DFT results

Compound  Case  Method  Remark  log10 of that cell's dilute-gas permeability in mol/(m s Pa) at 25 °C  log10 of that cell's dilute-gas permeability in mol/(m s Pa) at 200 °C  log10 of that cell's dilute-gas permeability in mol/(m s Pa) at 400 °C
amorphous LaAlO3  one N2 molecule, at one cell's bottleneck, centred 1.47 Å from the nearest atom of the undisturbed glass, closest contact N to O 2.46 Å  transition-state theory on r2SCAN+rVV10  not checked against measurements; a learned potential made the glass; bonds of the glass change; the gas only turns or shifts at the saddle; one of the path's saddles is unconfirmed, so the barrier may be too low; a lower path may be missing; uncertain by an order of magnitude or more; a real film may be far more permeable  -64.5  -46.2  -36.9